Q: What does r2SCAN+SOC give for the (110) surface of Ta3Ru2Al (P4/mmm) (6.3 Å film) (remark: doubtful: it includes the strain energy of another functional's geometry)?
A: The surface energy is 2.32 J/m2.

Q: What does DFT-HSE06 give for the (100) surface plane of orthorhombic SrMgPd (Pnma, #62) (7.5 Å slab)?
A: The density of states within about 0.2 eV of the Fermi level is 0.362 states/eV per atom.

Q: What does DFT-PBEsol give for the (11-20) surface of Sc2SiSe (R-3m) (3.8 Å film)?
A: The calculated band gap is 0.27 eV.

Task: estimate the DFT-PBEsol result for a Br-for-Se substitution (8-fold site) in tetragonal CmSe$_{2}$ (P4/nmm, #129) (1/16 substitution).
Answer: largest spin moment on one atom 6.661 μB

Task: estimate the DFT-PBEsol result for Bi substituting for Sb (10-fold site) in Au7Sb3 (C2/m) (16.7% Bi).
Answer: lattice constant a 19.88 Å, lattice constant b 3.654 Å, lattice constant c 5.753 Å, mean distance from the doped site to its 10 nearest neighbours 3.006 Å and change in volume per atom 0.864 %

Task: estimate the MACE-MPA-0 (machine-learned potential) result for a Hg-for-Ga substitution in hexagonal SrPtGa (P$\bar{6}$m2, #187) (1/8 substitution).
Answer: substitution energy 0.48 eV

Q: What does PBEsol+DMFT give for orthorhombic MnAlGe (Pnma, #62)?
A: The largest lasting moment of a d shell in the paramagnet is 0.143 μB and the largest instantaneous moment of a d shell is 1.812 μB.

Task: estimate the DFT-HSE06 result for Hf substituting for Nb (site 1 of 2) in TiNb3Mo4 (Pmmm) (8.33% Hf).
Answer: density of states within about 0.4 eV of the Fermi level 0.836 states/eV per atom

Q: What does DFT (LDA) give for the (11$\bar{2}$0) surface plane of trigonal Rb$_{2}$HfF$_{6}$ (P$\bar{3}$m1, #164) (12.2 Å slab)?
A: The calculated smallest direct gap is 6.441 eV.

Task: estimate the DFT-r2SCAN result for the neutral As self-interstitial in orthorhombic Ga$_{3}$Al$_{3}$As$_{2}$Sb$_{4}$ (Pmm2, #25) (cell size N$_{atoms}$ = 24).
Answer: largest shift of a host atom 1.313 Å

Q: What does DFT-r2SCAN give for a thin (11$\bar{2}$0)-oriented layer of MgCN$_{2}$ (thickness ~8 Å, Cd replacing the outermost Mg atoms)?
A: The electron affinity is 2.22 eV.

Q: What does r2SCAN+rVV10 give for the (100) surface of NbRhNi (Amm2) (5.8 Å film)?
A: The work function is 4.45 eV.

Task: estimate the optB86b-vdW result for a neutral interstitial N atom in trigonal Ba$_{2}$Mg$_{6}$Ge$_{3}$ (P31m, #157) (cell size N$_{atoms}$ = 33).
Answer: density of states within about 0.4 eV of the Fermi level 0.372 states/eV per atom

Task: estimate the vdW-DF3-opt2 result for Cu substituting for Ir in Zr3Ir (C2) (1 in 8).
Answer: density of states within about 0.4 eV of the Fermi level 1.176 states/eV per atom

Q: What does DFT-PBEsol give for the (11$\bar{2}$0) surface plane of trigonal ordered Cd$_{0.5}$Hg$_{0.5}$S$_{0.5}$Se$_{0.5}$ (P3m1, #156) (6.3 Å slab)?
A: The calculated band gap is 1.50 eV.

Task: estimate the DFT-PBEsol result for Ti2CoNiSi2 (Pmc21).
Answer: formation energy -0.89 eV/atom